DFT results

Mo(110)-(2×1)-O (θ = 1/2, 3-fold hollow sites), surface Mo atom (bonded to O and 10 Mo, and to O and C of the adsorbate; 1.1 Å below the adsorbate-free surface's top heavy atom) beside intact adsorbed MeCHO, adsorbed at a surface density of 0.89 × 10¹⁴ per cm² by PBEsol ΔSCF on r2SCAN+rVV10 geometries => Mo 3d5/2 XPS peak position on a Fermi-referenced binding-energy scale calibrated with one measured line 228.26 eV, Mo 3d5/2 BE shift from the substrate signal 0.36 eV